Simulation summary

When a C-for-N substitution in rock-salt YN (Fm$\bar{3}$m) is calculated with r2SCAN with HSE06 band edges, the zero phonon line (hole capture at charge -1) is 0.75 eV, the relaxation energy (hole capture at charge -1) is 0.38 eV, the mean phonon energy (hole capture at charge -1) is 43 meV, the lower bound on the Huang Rhys factor (hole capture at charge -1) is 8.9, the classical barrier to nonradiative capture (hole capture at charge -1) is 0.09 eV and the emission peak if radiative (hole capture at charge -1) is 0.37 eV.

We ran DFT (r2SCAN) on the (0001) facet of hexagonal LaPt$_{3}$Al$_{2}$ (P6/mmm) (LaAl$_{2}$-terminated, with 3 Pt beneath) and found that its work function is 3.81 eV.

We ran hybrid DFT (HSE06) on a vacant Ga site adjacent to interstitial H in GaN and found that its transition level above valence band (+1/0) is 0.67 eV, its transition level below conduction band (+1/0) is 2.52 eV, its transition level above valence band (0/-1) is 1.29 eV, its transition level below conduction band (0/-1) is 1.90 eV, its transition level above valence band (-1/-2) is 1.74 eV and its transition level below conduction band (-1/-2) is 1.46 eV.

When a N-for-S substitution in β-GeS$_{2}$ (crystallographic site 4e, x/a = 0.07, y/b = 0.17, z/c = 0.6) is calculated with r2SCAN+rVV10 with HSE06 band edges, the emission width at 300 K (electron capture at charge 0) is 0.44 eV.

We ran r2SCAN+U+rVV10 on monoclinic CaCo$_{2}$Mn$_{4}$O$_{12}$ (C2) and found that its layer electron affinity is 6.28 eV, its layer net moment is 12 μB per formula unit, its layer thickness between outermost nuclei is 7.39 Å, its layer spacing in the crystal is 9.97 Å and its shortest contact between layers is 2.95 Å.

We ran r2SCAN with HSE06 band edges on a F-for-Se substitution in orthorhombic Cu$_{3}$SbSe$_{3}$ (Pnma) (defect on 8d at 0.16, 0.06, 0.84, under the growth conditions where it forms most easily) and found that its formation energy with Fermi level at valence band top (charge +1) is 0.77 eV and its formation energy with Fermi level at valence band top (charge -1) is 2.18 eV.

When monoclinic InMoF$_{6}$ (C2/m) is calculated with r2SCAN+U+rVV10, the formation energy is -2.74 eV/atom.

When the (001) surface of Sn2P2Se6 (P21/c) (ending in Se over Sn, from the bulk band edges) is calculated with hybrid DFT (HSE06), the ionization energy is 5.71 eV.

When the (11-1) surface of SrRuO3 (P21/m) (ending in O over O) is calculated with DFT (r2SCAN), the filled surface states above valence top is 0.40 eV, the empty surface states below conduction bottom is 0.30 eV and the tensile surface stress averaged over directions is 0.9 N/m.

We ran hybrid DFT (HSE06) on the (10$\bar{1}$0) facet of hexagonal NH$_{4}$In(HPO$_{3}$)$_{2}$ (P6$_{3}$mc) (O-terminated, with HP (out of NH$_{2}$InP), 2 O, 2 H, NHIn (out of NH$_{2}$InP), O, 2 O, H and H$_{2}$P$_{2}$ beneath, from the bulk band edges) and found that its ionization energy is 9.52 eV.

We ran r2SCAN with HSE06 band edges on Zn on Mg's site in rutile MgF2 (P42/mnm) (remark: further charges may be stable) and found that its transition level above valence band (+1/0) is 2.13 eV, its transition level below conduction band (+1/0) is 7.34 eV, its transition level above valence band (0/-2) is 9.21 eV and its transition level below conduction band (0/-2) is 0.26 eV.

When $\mathrm{Va_{Si}}$-mediated $\mathrm{N_{Si}}$ diffusion in 4H-SiC (+1 charge state) is calculated with DFT (r2SCAN) (remark: In r2SCAN a form with the empty site further from the guest, or the host further rearranged, lies up to 0.9 eV below the lowest compact form; In r2SCAN the search met a form with two or more host atoms on other elements' sites, 7.3 eV under the path's top; The program warned of excitonic_instability at the lowest form or on the highest hop, so an electronic state may not be the lowest; At the highest saddle the closed shell isn't the lowest electronic state), the migration barrier (within the (0 0 1) plane) is 6.52 eV, the top of the highest hop in which the guest moves is 6.22 eV and the upper bound on the migration barrier (in all three dimensions) is 7.10 eV.

When the (100) facet of Heusler Co$_{2}$MnGa (MnGa-terminated, with 2 Co beneath and, on the other side, terminated by 2 Co, with MnGa beneath) is calculated with DFT (r2SCAN), the mean surface energy is 2.16 J/m² and the mean tensile surface stress averaged over directions is 2.0 N/m.

We ran DFT (r2SCAN) on a random alloy of Zn$_{0.25}$Mn$_{0.75}$S (F$\bar{4}$3m) and found that its volume is 20.9 Å³/atom.

We ran DFT (r2SCAN) on the (110) facet of L12 ZrPt$_{3}$ (Pm$\bar{3}$m) (terminated by 2 Pt, with ZrPt beneath) and found that its work function is 4.86 eV.

When an Al-for-Hf substitution adjacent to a Sc-for-Hf substitution in monoclinic HfO$_{2}$ (P2$_{1}$/c) is calculated with hybrid DFT (HSE06) (remark: the host may rearrange around Al_Hf–Sc_Hf(0); shallow levels aren't counted), the highest stable charge is 0 e.

When the (110) facet of orthorhombic CaScO(BO$_{3}$) (Pnma) (terminated by half a plane of O, with O beneath, from the bulk band edges) is calculated with DFT (r2SCAN), the ionization energy is 5.53 eV.

We ran DFT (r2SCAN) on the (111) facet of spinel Sn$_{3}$N$_{4}$ (terminated by half a plane of Sn, with Sn and 3 N beneath) and found that its tensile surface stress averaged over directions is -1.4 N/m.

When the (001) facet of orthorhombic Mg$_{5}$In$_{3}$ (Fmmm) (MgIn-terminated, with 2 Mg beneath) is calculated with DFT (r2SCAN), the work function is 3.60 eV.

When monoclinic ordered SnSe$_{0.5}$S$_{1.5}$ (Cm) is calculated with r2SCAN+rVV10, the layer thickness between outermost nuclei is 3.07 Å, the layer strain when freed is -0.2 %, the layer spacing in the crystal is 6.05 Å and the shortest contact between layers is 3.67 Å.

When a C-for-O substitution adjacent to a Sn-for-Ga substitution in monoclinic Ga$_{2}$O$_{3}$ is calculated with DFT (r2SCAN) (remark: C_O–Sn_Ga(+5) may not be converged), the metastable transition level above valence band (+5/+4) is 1.54 eV.

When Ta diffusing interstitially in Ge (+1 charge state, unpaired electrons: 2) is calculated with DFT (r2SCAN), the migration barrier (in all three dimensions) is 1.11 eV.

When Ru and Si on each other's sites in orthorhombic YRuSi (Pnma) (charge: 0) is calculated with DFT (r2SCAN), the energy to exchange two nearby atoms is 2.61 eV.

When a N-for-S substitution in orthorhombic MgCd$_{2}$Se$_{2}$S (Cmc2$_{1}$) is calculated with r2SCAN+rVV10 with HSE06 band edges (remark: further charges may be stable), the unpaired electrons (charge 0) is 1 and the unpaired electrons (charge -1) is 0.00.

When the (10$\bar{1}$) facet of monoclinic LaZnB$_{5}$O$_{10}$ (P2$_{1}$/c) (O-terminated, with O, B (out of BO$_{2}$), 2 O (out of BO$_{2}$), O, B, BO, Zn, B and LaO$_{3}$ beneath) is calculated with DFT (r2SCAN), the outer atoms move out from slab middle (O) is -1.01 Å.

When the (010) surface of Ba2Pd5In4 (Fmmm) (ending in 2 In over 4 Pd) is calculated with DFT (r2SCAN), the work function is 4.05 eV.

We ran r2SCAN with HSE06 band edges on a vacant Tl site in monoclinic TlAlGeS$_{3}$ (P2$_{1}$/m) and found that its transition level above valence band (0/-1) is 0.01 eV and its transition level below conduction band (0/-1) is 1.10 eV.

When the (001) facet of tetragonal AgTe$_{2}$Se (I4mm) (TeSe-terminated, with AgTe beneath and, on the other side, AgTe-terminated, with TeSe beneath) is calculated with r2SCAN+rVV10, the mean surface energy is 0.42 J/m² and the mean tensile surface stress averaged over directions is 0.6 N/m.

When Al on Zn's site in CaZnF4 (I41/a) (in the growth that favours it most) is calculated with r2SCAN with HSE06 band edges, the formation energy with Fermi level in mid gap is -0.87 eV.

We ran DD-RSH-CAM on a Sn-for-As substitution in GaAs and found that its emission width at 300 K (electron capture at charge 0) is 0.27 eV.

When the (110) facet of monoclinic NdP$_{5}$ (P2$_{1}$/m) (P-terminated, with P and P beneath and, on the other side, NdP-terminated, with P beneath) is calculated with DFT (r2SCAN), the mean surface energy is 0.73 J/m², the filled surface states above valence top is 0.21 eV and the mean tensile surface stress averaged over directions is -0.3 N/m.

When a random alloy of Mg$_{0.75}$Cr$_{0.25}$O (Fm$\bar{3}$m) is calculated with DFT (r2SCAN) (remark: The cell didn't keep the structure that is given, since it was strained by 5%, so its values are those of a distorted form), the mean sizes of spin moments in atomic spheres (Cr) is 3.05 μB.